First-principles data

An O atom (bonded to 4 In at 2.13 to 2.42 Å) in amorphous indium gallium oxide with an atomic In:Ga ratio of 3:1 (melt-quench model no. 7, without defects) was studied in LAK on r2SCAN geometries (remark: such values missed their lab check; a learned potential made the glass), where its NQCC C_Q for ¹⁷O equals 2.23 MHz.

Within DFT (r2SCAN), an O atom (bonded to 2 Ga and 1 Zn; 2.98 Å from the defect) at interstitial H (charge +1; as a hydroxyl; nearest metals Ga at 2.3 Å, Ga at 2.3 Å, Zn at 2.4 Å, Ga at 2.7 Å and Zn at 3.0 Å) in amorphous gallium zinc oxide with an atomic Ga:Zn ratio of 1:1 (remark: such values missed their lab check; a learned potential made the glass; includes a lasting rearrangement of the glass) is found to have a NQCC C_Q for ¹⁷O of 3.93 MHz and an EFG tensor asymmetry of 0.84.

An O atom (bonded to 2 Ga and 1 Zn; 2.85 Å from the defect) at an O vacancy (charge +2; the missing O was bonded to 3 Ga; nearest metals Ga at 2.2 Å, Ga at 2.5 Å, Ga at 2.6 Å, Ga at 3.1 Å and Zn at 3.1 Å) in amorphous gallium zinc oxide with an atomic Ga:Zn ratio of 5:1 was studied in HSE06 on r2SCAN geometries (remark: such values missed their lab check; a learned potential made the glass), where its NQCC C_Q for ¹⁷O equals 5.38 MHz.

An O atom (bonded to 1 In, 2 Ga and 1 Zn; 3.03 Å from the defect) at interstitial H (charge -1; as a hydroxyl; nearest metals Ga at 2.4 Å, Ga at 2.5 Å, Zn at 2.5 Å, In at 2.7 Å and In at 2.7 Å) in amorphous In-Ga-Zn oxide (In:Ga:Zn = 3:2:1) was studied in LAK on r2SCAN geometries (remark: such values missed their lab check; a learned potential made the glass; it may ionize in a larger cell; metals trap two of the electrons, and in HSE06 such forms are almost never as stable as charge +1), where its NQCC C_Q for ¹⁷O equals -2.55 MHz.

Within HSE06 on r2SCAN geometries, an O atom (bonded to 1 In and 3 Zn; 2.69 Å from the defect) at an O vacancy (charge +2; the missing O was bonded to 1 In and 3 Zn; nearest metals Zn at 2.3 Å, Zn at 2.3 Å, Zn at 2.5 Å, In at 2.5 Å and Zn at 3.1 Å) in amorphous indium zinc oxide with an atomic In:Zn ratio of 1:3 (remark: such values missed their lab check; a learned potential made the glass; includes a lasting rearrangement of the glass) is found to have a NQCC C_Q for ¹⁷O of 3.36 MHz.

An O atom (bonded to 1 Ga and 2 Zn; 3.16 Å from the defect) at interstitial H (charge +1; as a hydroxyl; nearest metals Zn at 2.2 Å, Ga at 2.5 Å, Zn at 2.5 Å, Zn at 2.9 Å and Ga at 3.0 Å) in amorphous gallium zinc oxide with an atomic Ga:Zn ratio of 1:2 was studied in LAK on r2SCAN geometries (remark: such values missed their lab check; a learned potential made the glass), where its NQCC C_Q for ¹⁷O equals 4.03 MHz.

Within HSE06 on r2SCAN geometries, an O atom (bonded to 2 In and 1 Ga; 2.73 Å from the defect) at an O vacancy (charge 0; the missing O was bonded to 2 Ga and 1 Zn; nearest metals Ga at 1.5 Å, Ga at 1.5 Å, Zn at 2.0 Å, Ga at 2.9 Å and Zn at 3.5 Å) in amorphous In-Ga-Zn oxide (In:Ga:Zn = 1:3:2) (remark: such values missed their lab check; a learned potential made the glass) is found to have a NQCC C_Q for ¹⁷O of 4.46 MHz.

An O atom (bonded to 3 In and 1 Ga at 2.10 to 2.29 Å) in amorphous In-Ga oxide (In:Ga = 2:1) (defect-free, quenched sample 5) was studied in LAK on r2SCAN geometries (remark: such values missed their lab check; a learned potential made the glass; the sign means little, as η is near 1), where its NQCC C_Q for ¹⁷O equals 1.74 MHz.

An O atom (bonded to 4 Zn; 3.32 Å from the defect) at interstitial H (charge -1; as a hydroxyl; nearest metals Zn at 2.3 Å, Zn at 2.4 Å, In at 2.8 Å, Zn at 3.0 Å and In at 3.0 Å) in amorphous indium zinc oxide with an atomic In:Zn ratio of 1:2 was studied in HSE06 on r2SCAN geometries (remark: such values missed their lab check; a learned potential made the glass; it may ionize in a larger cell; metals trap two of the electrons, and in HSE06 such forms are almost never as stable as charge +1), where its NQCC C_Q for ¹⁷O equals 2.57 MHz.

An O atom (bonded to 1 Ga and 3 Zn at 1.90 to 2.12 Å) in amorphous 1:3:6 indium-gallium-zinc oxide (melt-quench model no. 7, without defects) was studied in LAK on r2SCAN geometries (remark: such values missed their lab check; a learned potential made the glass), where its NQCC C_Q for ¹⁷O equals 1.22 MHz.

Within LAK on r2SCAN geometries, an O atom (bonded to 4 Zn; 3.32 Å from the defect) at interstitial H (charge -1; as H on metal; nearest metals Zn at 1.6 Å, Zn at 1.7 Å, Zn at 2.7 Å, Zn at 2.9 Å and Zn at 3.0 Å) in amorphous gallium zinc oxide with an atomic Ga:Zn ratio of 1:5 (remark: such values missed their lab check; a learned potential made the glass; usually not the lowest form at this charge; includes a lasting rearrangement of the glass; the sign means little, as η is near 1) is found to have a NQCC C_Q for ¹⁷O of 2.38 MHz.

An O atom (bonded to 2 Ga and 1 Zn; to 1 In, 2 Ga and 1 Zn without the defect; 1.88 Å from the defect) at interstitial H (charge +1; as a hydroxyl; nearest metals Ga at 2.4 Å, Ga at 2.4 Å, Ga at 2.8 Å, Zn at 2.9 Å and Ga at 3.0 Å) in amorphous In-Ga-Zn oxide (In:Ga:Zn = 1:4:1) was studied in HSE06 on r2SCAN geometries (remark: such values missed their lab check; a learned potential made the glass; the sign means little, as η is near 1), where its NQCC C_Q for ¹⁷O equals -4.20 MHz.